First-principles data

compound; symmetry; theory; remark; net moment [μB per atom]
monoclinic Al8Ga3IrO18; P21/m, monoclinic; HSE06; -; 0.00
triclinic Ag2BiBrClF3; P-1, triclinic; HSE06; -; 0.00
Sr2YAlO5; Imma; r²SCAN; -; 0.00
monoclinic Ca2O8Si3; P21/c, monoclinic; r²SCAN; -; 0.00
cubic Ge2Ni6Tm3; Im-3m, cubic; r²SCAN; 4f moments left out; 0.00
orthorhombic Bi3O6Sr2; Amm2, orthorhombic; HSE06; -; 0.00
monoclinic PS4Zr3; C2/m, monoclinic; r²SCAN; -; 0.00
monoclinic Ba6O18Te2Ti3; Cm, monoclinic; r²SCAN; -; 0.00
Rb3Zn4InF12; Im-3m; r²SCAN+rVV10; -; 0.00
Ni6AuGe; P4/mmm; r²SCAN; -; 0.33
cubic As6HfMg4Rh6; Im-3m, cubic; r²SCAN; -; 0.00
tetragonal C4IrN4Y; I4/m, tetragonal; r²SCAN+rVV10; -; 0.00
orthorhombic AuGe5Pt5SnTi5Y; Pmm2, orthorhombic; r²SCAN; -; 0.00
monoclinic La5Mo2O12; C2, monoclinic; r²SCAN+U; -; 0.00
hexagonal In4Lu2O9; P63cm, hexagonal; r²SCAN; -; 0.00
monoclinic AgBa12LaLu22O48; Pm, monoclinic; r²SCAN; -; 0.00